Simulation summary

We ran r2SCAN molecular dynamics on the recoil ejection of Ti from the surface of initially bare TiN(100), with N replaced by 3 F at 1.4 per nm² (outward kick perpendicular to the surface on the Ti atom (4 Ti-N plus 1 Ti-F surface bonds, 2.04 Å below the top atom), 0.71 nm² supercell at 0 K, one trajectory after 9.235 eV recoil) and found that its outward z-displacement of Ti at time 87.82 fs is 3.54 Å, its outward z-displacement of Ti at time 107.47 fs is 4.01 Å, its outward z-displacement of Ti at time 132.73 fs is 4.52 Å and its outward z-displacement of Ti at time 160.8 fs is 5.01 Å.